Simulation summary

When LaNi4Pb intermetallic [Cmmm, #65] (in the LaNi4Ge lattice) is calculated with SOGGA, the density of states within about 0.2 eV of the Fermi energy is 0.593 states/eV per atom.